crystal	space group	functional	remark	largest In–ligand distance in the first coordination shell [Å]
In3Cu3Ag4	Amm2, orthorhombic	PBEsol	doubtful	3.494